{"compound": "Sr2LaCu2GaO7", "space_group": "Ima2", "system": "(310) surface, ending in Cu over Sr, from the bulk band edges", "method": "DFT-r2SCAN", "EA [eV]": 3.58}